platinum [Fm-3m, no. 225], carbon in an interstitial position (C<sub>i</sub>), most stable site, C next to 4 Pt by DFT-r2SCAN (remark: run without spin, though r2SCAN would give the crystal moments) -> shortest C-Pt distance 1.91 Å, distance of C from the nearest ideal Pt site 1.71 Å